First-principles data

formula  method  remark  result
adsorbed Ir monomer on Co(0001) stretched biaxially by 1.5%  RPBE  -  shortest distance to an Co atom at the transition state of the lowest-barrier hop 2.32 Å; vertical distance above the clean surface's outermost atom at the saddle of the minimum-barrier hop 1.80 Å; Bader charge at the saddle point of the lowest-barrier hop -0.49 e; adatom spin moment magnitude (Hirshfeld) at the lowest-barrier hopping saddle point 1.46 Bohr magnetons
single Ru adatom on a single pseudomorphic layer of Co on Cu(100)  GGA-PBEsol  the adatom is metastable, as it's lower once it enters or rearranges the surface; the added element's arrangement is assumed  shortest interatomic distance to Co at the equilibrium adsorption site (lowest in energy) 2.34 Å; zad − z_top(clean) at the lowest-energy site 1.27 Å; Bader charge in the most favourable adsorption site -0.23 e; adatom spin moment magnitude (Hirshfeld) at the preferred adsorption site 1.33 Bohr magnetons